{"formula": "polar o-Hf0.5Zr0.5O2 with 6.25% of the cations replaced by Ga and 1.56% of the O sites left vacant as compensation", "case": "(001) epitaxial film, 0% biaxial strain, alloy modeled by one Hf15Zr15Ga2O63 SQS", "xc": "r²SCAN+rVV10", "mean Bader charge on Ga atoms [e]": 2.01, "mean Bader charge on Hf atoms [e]": 2.73, "mean Bader charge on Zr atoms [e]": 2.69, "mean Bader charge on O atoms [e]": -1.35}
{"formula": "gaseous Rh(CNMe)", "case": "name: (methyl isocyanide)rhodium", "xc": "ωB97M-V//ωB97X-D3(BJ)", "remark": "not checked against measurements", "IE_v [eV]": 6.56, "adiabatic ionization potential [eV]": 6.42}
{"formula": "amorphous In-Ga-Zn oxide (In:Ga:Zn = 4:1:1)", "case": "defect-free", "xc": "DFT (r2SCAN)", "remark": "such values missed their lab check; a learned potential made the glass", "mean size of the quadrupole coupling C_Q of ⁶⁷Zn (highest of 4 quenched samples) [MHz]": 30.5, "scatter (1σ) of the mean size of the quadrupole coupling C_Q of ⁶⁷Zn (over 4 quenched samples) [MHz]": 4.3, "mean size of the quadrupole coupling C_Q of ⁷¹Ga (mean over 4 quenched samples) [MHz]": 15.8, "mean size of the quadrupole coupling C_Q of ⁷¹Ga (lowest of 4 quenched samples) [MHz]": 13.6, "mean size of the quadrupole coupling C_Q of ⁷¹Ga (highest of 4 quenched samples) [MHz]": 17.5, "scatter (1σ) of the mean size of the quadrupole coupling C_Q of ⁷¹Ga (over 4 quenched samples) [MHz]": 1.6}
{"formula": "amorphous SiO2 film surface with an areal OH density of 4.1/nm²", "case": "reaction O-H* + SiMe3(NEt2) → O-SiMe3* + HNEt2 (SiMe3(NEt2) = (diethylamino)trimethylsilane), 1.45 nm² supercell, gas pressure 10 Pa", "xc": "transition-state theory on ωB97M-V//r²SCAN+rVV10", "remark": "not checked against measurements; one patch of a glass that a learned potential made; the reference surface relaxed to a lower form; the slab has a lower form", "Arrhenius activation energy for desorption of the gaseous product at 250 °C [eV]": 0.50, "log10 k_des (k_des in s⁻¹) for the gaseous product at 250 °C": 11.8}
{"formula": "gas-phase dissociative ionization e⁻ + SnPhCl3 → SnPhCl2⁺ + Cl + 2 e⁻", "xc": "ωB97M-V//ωB97X-D3(BJ)", "remark": "not checked against measurements", "thermodynamic threshold energy at 0 K [eV]": 11.19}
{"formula": "rutile TiO2", "case": "film orientation (111), coherent with RuO2 substrate, space group Cm (No. 8), ideal rutile basis with a ≤ b, single domain, temperature 0 K, constant strain", "xc": "DFT (PBEsol)", "remark": "the same calculation in r2SCAN+rVV10 missed its lab check; its symmetry isn't settled; r2SCAN+rVV10 missed a lab check of how strain shifts anatase's soft mode; undoped rutile TiO2 comes out much too soft", "out-of-plane ΔP at 1 MV/cm (softer polarity) [μC cm⁻²]": 35.72, "energy density ∫E dP on charging to 1 MV/cm in the softer of the two out-of-plane directions [J/cm³]": 17.94}
{"formula": "cyclo[C(CH3)(SiCl3)CHCHCHCH] adsorbed on Si-terminated PtSi(011) (axes b < a < c)", "xc": "detailed balance with unit sticking on optB88-vdW//rev-vdW-DF2", "remark": "the same calculation in rev-vdW-DF2 missed its lab check on binding energies", "common logarithm of the desorption rate coefficient k_des in s⁻¹ at 200 °C": 0.6, "common logarithm of the desorption rate coefficient k_des in s⁻¹ at 300 °C": 3.9, "common logarithm of the desorption rate coefficient k_des in s⁻¹ at 400 °C": 6.1}
{"formula": "adsorbed GeH2 on bare Cu(111)", "case": "intact molecule, surface coverage 1.14 nm^-2", "xc": "RPBE", "remark": "at best metastable, as a reacted form is lower in r2SCAN+rVV10", "shortest bond length between an Ge atom of the adsorbate and an Cu atom of the surface [Å]": 2.48}
{"formula": "HfAl", "sg": "Cmcm", "case": "0.2 at.% excess Hf", "xc": "r²SCAN + dilute-defect thermodynamics", "remark": "this method missed its lab check on diffusion in compounds", "apparent activation energy for b-axis diffusion at 300 °C, Al interstitial mechanism, formation plus migration [eV]": 5.57}
{"formula": "otherwise H-covered Si(001)-2×1", "case": "band of the scissor of SiH2 bonded to C and Ge (one mode per cell) at the reacting site after the step SiH3CH3(g) → SiH2CH3* + H* (at the two atoms of one dimer (bare Ge and bare Ge)), 2.4 nm² cell", "xc": "DFT (PBEsol)", "remark": "not checked against measurements; the product may have lower forms", "IR band intensity per simulation cell (electric field along the surface normal) [km/mol]": 2.2}
{"formula": "gaseous AsO2F", "case": "name: fluorodioxoarsenic", "xc": "binary-encounter-Bethe (BEB) theory on Hartree-Fock orbitals with an ωB97M-V threshold", "remark": "not checked against measurements", "total electron-impact ionization cross section Q_ion(200 eV) [Å²]": 5.30, "total electron-impact ionization cross section Q_ion(500 eV) [Å²]": 3.39, "total electron-impact ionization cross section Q_ion(1000 eV) [Å²]": 2.13}
{"formula": "amorphous In2O3", "case": "In atom (bonded to 6 O; 3.54 Å from the defect) at interstitial H (charge +1; as a hydroxyl; nearest metals In at 2.6 Å, In at 2.6 Å, In at 2.6 Å, In at 3.1 Å and In at 3.5 Å)", "xc": "DFT (r2SCAN)", "remark": "such values missed their lab check, which had only other elements; a learned potential made the glass", "¹¹⁵In quadrupolar coupling constant C_Q [MHz]": 136, "asymmetry η_Q of the quadrupole coupling tensor": 0.58}
{"formula": "Y_Ta substitutional defect in amorphous Ta2N", "case": "averaged over the different sites", "xc": "RPBE on r²SCAN geometries", "remark": "not checked against measurements; a learned potential made the glass; some hops end in hardly any well; only 2 sites gave a value; sites were chosen for an easy hop of the host's atom", "hopping barrier to a neighbouring vacant Ta site [eV]": 0.55}
{"formula": "gas-phase dissociative electron attachment e⁻ + HNiPr2 → NHiPr⁻ + iPr", "case": "parent molecule: diisopropylamine", "xc": "CCSD(T)//ωB97X-D3(BJ)", "remark": "not checked against measurements", "thermodynamic threshold energy at 0 K [eV]": 2.70}
{"formula": "TiN (100) surface, bare before adsorption, with 11.2 × 10¹⁴ Cl atoms/cm² adsorbed", "case": "0.71 nm² surface cell", "xc": "r²SCAN+rVV10", "remark": "a rebuilt layer, which a real surface needn't reach; from a provisional projection", "mean Cl-Ti ICOHP for added Cl bonded to 2 Ti [eV]": -3.18, "ICOBI_avg (Cl–Ti) for added Cl with 2 Cl–Ti bonds": 0.54}
{"formula": "gaseous Mo(cod)(CO)2", "case": "name: dicarbonyl(1,5-cyclooctadiene)molybdenum", "xc": "ωB97M-V//ωB97X-D3(BJ)", "ground-state multiplicity": 1}